First-principles data

Calculations on Si₃C [P6₃mc, No. 186] (with the lattice vectors of Ge₃C) with r2SCAN meta-GGA yield a mean distance to the closest neighbouring atom of 2.117 Å and a mean distance between the Si site and its first-shell neighbors of 2.239 Å. Calculations on TiO₂ [C2/m, No. 12] (with the lattice vectors of ZrO₂) with r2SCAN meta-GGA yield a mean distance to the closest neighbouring atom of 1.917 Å and a Ti-site bond length averaged over the 6 nearest neighbours of 2.086 Å. Calculations on SrNiAuCd [R3m] (+4.5% biaxial strain in the (11-20) plane, other dimensions held) with r2SCAN meta-GGA yield a mean distance to the closest neighbouring atom of 2.761 Å, a smallest first-neighbour distance of strontium of 2.989 Å and a maximum distance from Sr to its first-shell neighbors of 3.777 Å. Calculations on rhombohedral TiBaO₃ [R3m, No. 160] (+3% biaxial strain in (101̄0), no Poisson relaxation) with r2SCAN meta-GGA yield a mean distance to the closest neighbouring atom of 2.046 Å, a smallest first-neighbour distance of barium of 2.780 Å and a maximum distance from Ba to its first-shell neighbors of 3.032 Å. Calculations on AlPGeS [P3m1, No. 156] (with the lattice vectors of AlPSiS) with HSE06+D3 yield a mean distance to the closest neighbouring atom of 2.298 Å and a Ge-site bond length averaged over the 4 nearest neighbours of 2.351 Å. With r2SCAN meta-GGA, we obtain for ZnO [F-43m] (+1.12% shear strain between [001] and [110]) a mean distance to the closest neighbouring atom of 1.976 Å, a smallest first-neighbour distance of zinc of 1.976 Å and a maximum distance from Zn to its first-shell neighbors of 1.977 Å. Calculations on NiMoZrSi₃ [Amm2, No. 38] (with the lattice vectors of ZrHfNiSi₃) with r2SCAN meta-GGA yield a mean distance to the closest neighbouring atom of 2.527 Å and a Mo-site bond length averaged over the 10 nearest neighbours of 2.644 Å. With r2SCAN meta-GGA, we obtain for CdAl2Se4 [P-42m] (on the lattice of CuAl2Se4) a mean distance to the closest neighbouring atom of 2.398 Å and a Cd-site bond length averaged over the 4 nearest neighbours of 2.562 Å. With r2SCAN meta-GGA, we obtain for InGaAlN3 [P3m1] (+2% uniaxial strain along [0001], other dimensions held) a mean distance to the closest neighbouring atom of 1.959 Å, a smallest first-neighbour distance of indium of 2.099 Å and a maximum distance from In to its first-shell neighbors of 2.219 Å. With DFT (PBEsol), we obtain for CuNiBa₂ [Amm2, No. 38] (with the lattice vectors of Ba₂PtCu) a mean distance to the closest neighbouring atom of 2.749 Å and a Ni-site bond length averaged over the 2 nearest neighbours of 2.454 Å. With HSE06+D3, we obtain for γ-GaSe [R3m] (+1.5% shear strain between [11-20] and [1-100]) a mean distance to the closest neighbouring atom of 2.450 Å, a smallest first-neighbour distance of selenium of 2.452 Å and a maximum distance from Se to its first-shell neighbors of 2.463 Å. Calculations on TaTiP [Pmmn, No. 59] (with the lattice vectors of TiVP) with DFT (PBEsol) yield a mean distance to the closest neighbouring atom of 2.382 Å and a Ta-site bond length averaged over the 8 nearest neighbours of 2.510 Å.